Computed values

| Crystal | Symmetry | Method | Result |
|---|---|---|---|
| SrHg2Sn2 | I4/mmm, tetragonal | r2SCAN | volumetric mass density 8.46 g/cm³; ΔE vs. competing phases 69 meV per atom; cohesion energy 2.18 eV per atom; density of states at the Fermi energy 0.26 per eV per atom |
| Lu2CoCuB8 | Amm2, orthorhombic | PET-OMat, Reuss's bound at 300 K, on a structure that the potential relaxed and DFT didn't | Reuss-averaged bulk modulus BR at room temperature (ML potential) 184.6 GPa |